First-principles data

| Formula | System | Functional | Remark | W-O bond distance [Å] | Length of the shortest tungsten–tungsten bond [Å] | Longest W-W bond distance [Å] | W(surface)-F(adsorbate) bond distance [Å] |
|---|---|---|---|---|---|---|---|
| O-covered W(110) (0.50 ML, threefold sites, 2×1) | surface W atom (bonded to O and 10 W, and to F of the adsorbate; 1.2 Å below the adsorbate-free surface's top heavy atom; one of 3 alike) beside reacted MoF6 (split into F5Mo (on O and W) and F (on W)), θ = 0.88 nm⁻² | r2SCAN+rVV10 | other products may be lower | 2.04 | 2.62 | 3.16 | 2.11 |